GGA-PBEsol gives the band of the Si-O stretch of OH bonded to Si (mixed with the motion of the slab's own bonds; 4 modes per cell) at the reacting site before the step O-H* + SiH3(NiPr2) → O-SiH3* + HNiPr2 on a-SiO₂ (4.1 OH/nm²) (cell area 1.5 nm²) (remark: not checked against measurements; one small patch, and a learned potential made the glass; rough, from few k-points) a sum of the two in-plane components of the infrared intensity per cell of 410 km/mol.